Simulation summary

At the HSE06+D3 level, C5H8Se3 [No. 15] shows a mass per unit volume of 2.340 g/cm^3, an average nearest-neighbor distance of 1.275 Å, a cell length a of 11.80 Å, a b-axis lattice constant of 8.128 Å, a lattice parameter c of 9.480 Å and a conventional-cell β of 107.8 degrees.
According to PET-MAD-S 1.6 (machine-learned potential), Ti3HfNb2GeSi2 [No. 38] has a lowest q = 0 optical phonon frequency ν_opt (minus sign if imaginary) of 121.1 cm^-1.
According to revTPSS, Ruddlesden-Popper Sr2SnO4 [No. 139] has a heat of formation of -2.50 eV per atom.
At the HSE06 level, MoVGaC [No. 164] (remark: doubtful: it includes the strain energy of another functional's geometry) shows a heat of formation of -0.38 eV per atom.
According to r2SCAN, InGa2Al3As6 [No. 156] has a θD^el of 346.0 K.
At the HSE06 level, sphalerite-type CdTe shows a calculated direct band gap of 1.293 eV. In experiments on it, the band gap is 1.56 eV (zincblende, 300 K).
At the MS-PBEl level, Sc3Au4 [No. 139] shows a DOS within ~0.2 eV of EF of 0.755 states/eV per atom.
According to r2SCAN, Zn5S2Se2Te [No. 160] has a DOS within ~0.2 eV of EF of 0.146 states/eV per atom.